Computed values

When a C(Si)-Sc(Si) pair in 4H-SiC (in its lowest form at each charge) is calculated with r²SCAN (remark: its two charges lie on unlike sites or axes; one charge would lose its carrier to a band; not checked against measurements), the donor level (0/+) above Ev is -0.39 eV, the pressure coefficient of ε(+1/0) − EV is 27 meV/GPa and the d[EC − ε(+1/0)]/dP is -25 meV/GPa. We ran rev-vdW-DF2 on the elementary step BH3* + F* ⟶ BH2* + HF* on F-precovered Ir(211) at 12.8 F per nm² (1.09 nm² cell) (remark: this method missed its lab check on clean surfaces' barriers; the layer rearranges into a higher form than its reference, and a lower one may exist; it binds differently on the clean surface; the clean surface's value is doubtful) and found that its transition-state energy relative to that on the clean surface, both referenced to the gas phase is 1.73 eV. When the band of the antisymmetric deformation of CH3 bonded to Pt (4 modes per cell) at the reacting site after the step Pt(MeCp)Me3 → Pt(MeCp)Me2* + Me* on Ru(0001) surface with a (2×2) overlayer of O in hcp hollows at 0.25 ML coverage (1.0 nm² cell) is calculated with GGA-PBEsol (remark: not checked against measurements; the product may have lower forms), the IR intensity per cell with the field normal to the surface is 2.0 km/mol. When Mo(CO)6 adsorbed on Si-terminated tetragonal MoSi2(112) precovered with 3.6 N(CH3)2 per nm² (1.65 nm² cell) is calculated with optB88-vdW//rev-vdW-DF2 (remark: the same calculation in rev-vdW-DF2 missed its lab check on clean surfaces), the adsorption energy (negative values indicate binding) is -0.60 eV. We ran TASK on r2SCAN geometries on MgZnO2, Pmc2₁ phase, with 6.25% of Zn replaced by Hf (1.3 × 10^21 cm^-3) (ordered alloy, periodic array of neutral dopants, at the undoped r2SCAN lattice, no spin-orbit coupling) (remark: not checked against measurements; one dopant per cell can't show mixed charge states) and found that its number of mobile carriers per dopant in the bands of the host is 0.00. We ran r²SCAN on Ru hopping along the Cu/TiN coincidence interface (Cu(111) ∥ TiN(111), Ti-terminated) (matched at 4:3 surface cells, rotated by 30°, TiN strained by -2.4% and -2.4%) (remark: this method missed its lab check; an idealized interface; may depend on the cell's width) and found that its ΔE_int for Ru (interstitial or interstitialcy, relative to the most stable Ru state there) is 3.26 eV. We ran PBEsol on HSE06 geometries on a Be(Al)-Mg(Al) pair in wurtzite AlN (charge 0, spin 1, about C1 symmetry, nucleus: N with 1 Be at 1.70 Å, 2 Al at 1.92 to 1.95 Å and 1 Mg at 2.21 Å, 3.22 Å from the atom with the most spin) and found that its a_iso(¹⁴N) is 6.83 MHz, its dipolar hyperfine coupling T of ¹⁴N (A∥ = A_iso + 2T) is 11.7 MHz, its e²Qq/h (¹⁴N) is 3.73 MHz and its Voronoi atomic spin population ρ is 0.567 electrons. We ran r²SCAN on ZnO (space group P63mc) doped with 2.6×10²¹ cm⁻³ Mn (6.25% of the Zn sublattice) (periodic array of neutral dopants, at the undoped r2SCAN lattice, no spin-orbit coupling) (remark: not checked against measurements; the valence band edge is ill-defined) and found that its shift of the lowest majority-spin VBM-derived level upon doping is -0.117 eV, its spectral weight (SW) of the lowest-energy majority-spin level arising from VBM splitting is 69 %, its ΔE on doping, 2nd-lowest split VBM level (majority spin) is 1.129 eV and its majority-spin spectral weight of the second-lowest level of the split valence band edge is 22 %. When an In atom (bonded to 5 O and 1 H; to 6 O without the defect; 2.09 Å from the defect) at an O vacancy holding one H (charge +1; as H on metal; the missing O was bonded to 2 In and 1 Ga; nearest metals Ga at 1.9 Å, In at 2.3 Å, In at 2.6 Å, In at 3.2 Å and In at 3.4 Å) in amorphous In-Ga oxide (In:Ga = 2:1) is calculated with HSE06 on r2SCAN geometries (remark: such values missed their lab check, which had only other elements; a learned potential made the glass), the C_Q (e²qQ/h) of ¹¹⁵In is 220 MHz. When a Ga(In)-O(i) pair in bixbyite In2O3 (charge +1, spin 1/2, on the In site with 6 O at a mean 2.19 Å, about C1 symmetry) is calculated with DD-PBE0 on HSE06 geometries, the total net spin on gallium atoms is -0.01 electrons, the total net spin on indium atoms is 0.00 electrons and the total net spin on oxygen atoms is 1.00 electrons. When polar o-Hf0.5Zr0.5O2 with 3.12% of the cations replaced by Sr and 1.56% of the O sites left vacant as compensation ((111) film at +3% biaxial strain, one quasi-random Zr16Hf15SrO63 cell, lowest unconstrained path found for polarization reversal in 32 formula units) is calculated with HSE06 on r2SCAN+rVV10 geometries (remark: the saddle is unconfirmed), the theoretical VBM–CBM gap (at the transition state) is 5.58 eV. When a C(O)-Ca(Al) pair in α-Al2O3 (charge -1, spin 1, about C1 symmetry) is calculated with DD-PBE0 on HSE06 geometries, the total net spin on aluminum atoms is 0.13 electrons, the total net spin on carbon atoms is 1.51 electrons, the total net spin on calcium atoms is 0.06 electrons and the total net spin on oxygen atoms is 0.30 electrons. When an ordered substitutional alloy with Ag occupying 1/16 of the W sites in W (Im-3m) (neutral W15Ag cell of symmetry Pm-3m, in tension along [100], other stresses relaxed) is calculated with RPBE, the tensile Cauchy stress σ at a strain of 15% is 20.0 GPa and the tensile Cauchy stress σ at a strain of 17.5% is 19.5 GPa. We ran r²SCAN on a Ga atom (bonded to 5 O; to 4 O without the defect; 3.87 Å from the defect) at an O vacancy holding one H (charge +1; as H on metal; the missing O was bonded to 3 Ga; nearest metals Ga at 1.6 Å, Ga at 2.8 Å, Ga at 3.0 Å, Ga at 3.1 Å and Ga at 3.3 Å) in Ga2O3 in the amorphous state (remark: not checked against measurements; a learned potential made the glass; without the cell's charged background, about 0.2 eV higher per unit of positive charge; with the core hole its sign may differ) and found that its Ga 1s XPS binding energy shift (initial-state approximation) referenced to the mean of all Ga sites in the defect-free film is -0.24 eV and its initial-state contribution to the Ga 1s binding energy shift, referenced to the same atom with no defect present is -0.19 eV. We ran rev-vdW-DF2 on the band of the scissor of SiH2 bonded to C and Si (one mode per cell) at the reacting site after the step SiH3CH3(g) → SiH2CH3* + H* (at the two atoms of one dimer (bare Si and bare Si)) on clean Si0.25Ge0.75(001)-2×1 (2.5 nm² cell) (remark: not checked against measurements; the product may have lower forms) and found that its IR intensity per cell with the field normal to the surface is 2.9 km/mol. We ran r2SCAN-D4/SMD//B3LYP-D4 on the aqueous cleavage of the Si-O bond of Si(OSiH3)(OH)2-OSiH3 (a cluster model of SiO2) by H3PO4 (1 further explicit water, etchant at 1 mol/L, associative path) (remark: this method missed its lab check) and found that its product-complex free energy at 25 °C, referenced to the free reactants is 23.5 kJ mol⁻¹.